Calculated properties

Within r²SCAN+rVV10, Cs₂LiScBr₆ (space group #166) is found to have a density of 4.22 g/cm³, an energy above competing phases of -18 meV/atom and a cohesive energy of 3.66 eV/atom. CaNpO₄ (space group #12) was studied in DFT-r2SCAN, where its net moment equals 0.17 μB per atom. Na3Dy5Cl18 (space group P3) was studied in r²SCAN+rVV10, where its volume equals 22.2 Å³ per atom. four-coordinate F with Ge and Sr neighbors in ZrO₂ (Δμ(O) = −1 eV) was studied in VASP (HSE06 single points, Freysoldt) (remark: Fermi level 2 eV below the conduction edge), where its formation energy equals 0.938 eV. Within DFT-r2SCAN, Ge: the Ge(001) surface with 1 O, 2 P and 2 H added, structure ecec07 is found to have an energy from the start of -3.70 eV. Within r²SCAN ΔSCF with a full core hole, the H₃C–Si(O)–Si–Cl surface dimer at +1.5% strain is found to have a Si 2p shift of the left atom of 0.72 eV and a Si 2p shift of the right atom of 0.82 eV. TbNi₃B₂ (space group #191) was studied in DFT-r2SCAN (remark: 4f moments left out), where its net moment equals 0.00 μB per atom. LaZn₃P₃ (space group #62) was studied in r²SCAN+rVV10, where its energy of formation equals -0.76 eV per atom. ScMg₃ (space group #129) was studied in DFT-r2SCAN, where its theoretical band gap equals 0.00 eV. Within VASP (PBEsol), 850 °C-grown CuGaS₂ + 40% CuAlS₂ alloy (anion share 1, Cu share 1, K dopant at 10^17.2 atoms/cm³) is found to have a log10 of the compensating charge per cm³ of 17.15 and a supersaturation of 0.827 eV. KZrS₂ (space group #166) was studied in DFT-PBE, where its density equals 3.56 g/cm³, its energy above competing phases equals 12 meV/atom, its cohesive energy equals 4.83 eV/atom and its states at Fermi level equals 0.42 per eV per atom. Within r²SCAN+rVV10, BaInGaO₄ (space group #62) is found to have a volume of 12.9 Å³ per atom. Within our DFT code (LDA), Al impurity in strained Si(001) under Sb (ε = +2.5%, Δμ_Sb = −0.13 eV) is found to have a surface energy of 0.552 J/m², a clearing potential of -0.950 eV, a mean surface stress of 0.304 N/m and a distance to a phase boundary of 0.79 eV. Within DFT-r2SCAN, CuGaCl₄ (space group #112) is found to have an electronic permittivity by r2SCAN of 3.17. Al3InAs2Sb2 on GaIn3As4 at +0% strain, cation first was studied in DFT-PBEsol, where its size of the barrier's strain equals 0.547 %. Within PBEsol interface line-up with HSE06 oxide band edges, the SiO₂(0.7 nm)/HfO₂(2.2 nm)/TiN heterostructure having 1 Al and 2 Zr in its capping plane, 3 atom(s) missing from its oxygen plane, 4 missing from its contact plane and 2 O incorporated in its second plane is found to have an effective work function of 4.04 eV. Within DFT-PBE, a (110) slab of ThRu (space group #221) is found to have a surface energy of 0.98 J/m². Within r²SCAN+rVV10, a (001) slab of BaMgSi (space group #129) is found to have a surface energy of 0.39 J/m². LaPd₂In (space group #194) was studied in DFT-r2SCAN, where its density equals 8.76 g/cm³, its energy above competing phases equals -9 meV/atom, its cohesive energy equals 4.48 eV/atom and its states at Fermi level equals 0.49 per eV per atom. Within r²SCAN+rVV10, ordered ZnTe₀.₂Se₀.₈ (space group #119) is found to have a density of 5.44 g/cm³, an energy above competing phases of 14 meV/atom and a cohesive energy of 2.93 eV/atom. Pt3In/Re/Rh(111) at +2% strain, 50 °C was studied in our DFT code (PBE), where its d-band centre equals -2.95 eV, its lowest exchange energy with the second layer equals 1.24 eV, its CO adsorption energy equals -0.981 eV, its M-CO stretch of atop CO equals 443 cm⁻¹ and its C-O stretch of atop CO equals 2042 cm⁻¹. Within r²SCAN+rVV10, Ba2Ge (space group Pnma) is found to have a net moment of 0.00 μB per atom. Li₃OI (space group #221) was studied in DFT-r2SCAN, where its hole self-trapping energy equals 0.56 eV and its depth of the self-trapped hole's level equals 1.58 eV. Within DFT-r2SCAN, BaSm₂PdO₅ (space group #127) is found to have a shear modulus of 65 GPa and a Young's modulus of 169 GPa.